Computed values

## the third transition state in the aqueous cleavage of the Si-Sn bond of SiH3-SnH3 (a cluster model of SiGeSn) by HF2⁻, 3 further explicit waters, etchant at 1 mol/L, associative path; at this point: Si-F forms and H transfer
ωB97M-V/SMD//B3LYP-D4 results
intrinsic atomic orbital (IAO) charge on the Si center: 1.08 e
IAO charge on the leaving Sn: -0.15 e
Si-F Wiberg bond order (forming bond): 0.17

## SiO<sub>2</sub>/Si<sub>0.75</sub>Ge<sub>0.25</sub>(001) strained to Si, Ge atom (bonded to 3 Si at 2.43 to 2.65 Å and 1 Ge at 2.46 Å; 2.0 Å from the defect's centre; 5.8 Å into the Si0.75Ge0.25 from the interface) at a Si vacancy (charge -1; spin moment 1 μB; 4.8 Å into the Si0.75Ge0.25 from the interface) in a stack
PBEsol ΔSCF on HSE06 geometries results
remark: atoms' shifts narrowly missed their lab check; one small model of the interface; the alloy is an ordered stand-in
final-state (screening) contribution to the Ge 2p binding energy shift relative to the same atom in the defect-free structure: -0.17 eV

## wurtzite GaN with Mg on 8.33% of the cation sites and O on 8.33% of the anion sites, stress-free, one quasi-random Ga44Mg4N44O4 cell
GGA-PBEsol results
remark: not checked against measurements
basal-plane static dielectric constant at fixed strain: 9.98
c-axis static dielectric constant, strain-clamped: 11.23

## amorphous InGaZnO<sub>4</sub> with a low mass density of 5.24 g cm⁻³, metal atom (of those within 4 Å) whose 1s level changes most at an O vacancy (charge +2)
LAK ΔSCF on r2SCAN geometries results
remark: not checked against measurements; a learned potential made the glass; some sites aren't minima in HSE06; some sites include a lasting rearrangement of the glass
1-standard-deviation spread of the In 3d XPS chemical shift over the 5 sites at which that atom is indium: 0.36 eV

## cyclo[C(CC)CCHCHCHCH]* on Mo(111)
rev-vdW-DF2 results
q<sub>ads</sub> (Bader): -2.29 e
ΔΦ<sub>ads</sub> at an area of 1.2 nm² per adsorbate: -0.19 eV
highest unscaled harmonic adsorbate frequency ω<sub>max</sub>: 3094 cm-1

## Mg-doped tetragonal (P42/nmc) HfO<sub>2</sub> with Mg on 3.12% of cation sites and compensating vacancies on 1.56% of O sites, on a (111) polar-phase template at +2% epitaxial strain, in its own energetically favored orientation, one Hf<sub>31</sub>MgO<sub>63</sub> quasirandom configuration
r2SCAN+rVV10 results
remark: this method missed its lab check; the tetragonal cell is distorted, and is tetragonal only on average; linear only in small fields
mean static relative permittivity at constant strain: 33.2
static permittivity normal to the film at fixed strain, with its fourfold axis at about 55° to the film's normal: 28.4
smallest principal value of ε<sub>r</sub>^S (static): 17.9
intermediate principal component of the static permittivity tensor (clamped): 28.9
greatest principal value of the static relative permittivity tensor at zero strain change: 52.7

## isolated slab of 10 cation layers cut parallel to the (010) plane of β-Ga<sub>2</sub>O<sub>3</sub> (space group C2/m), indexed with a = 12.2 Å, b = 3.0 Å, c = 5.8 Å, coverage of 7 H<sub>2</sub>O per 69 Å² on each surface
r2SCAN+rVV10 results
remark: not checked against measurements
⟨q<sub>Bader</sub>⟩ of cations in cation layer 1 (surface layer = 1, average of both faces): 1.96 e
⟨q<sub>Bader</sub>⟩ of cations in cation layer 2 (surface layer = 1, average of both faces): 1.96 e
⟨q<sub>Bader</sub>⟩ of cations in cation layer 3 (surface layer = 1, average of both faces): 1.96 e
⟨q<sub>Bader</sub>⟩ of cations in cation layer 4 (surface layer = 1, average of both faces): 1.95 e
⟨q<sub>Bader</sub>⟩ of cations in cation layer 5 (surface layer = 1, average of both faces): 1.95 e

## reaction of OH⁻ with the SiGe oxide model cluster Ge(OH)<sub>3</sub>-OSiH<sub>3</sub> in water that breaks the Ge–O bond, associative alternative to the lowest reaction path identified, at 1 M etchant with 3 more explicit waters
PBE0-D3(BJ)/SMD//B3LYP-D4 results
remark: this method missed its lab check
ΔG‡ at 25 °C (maximum rise in G from the reactants or any prior minimum): 37.7 kJ mol⁻¹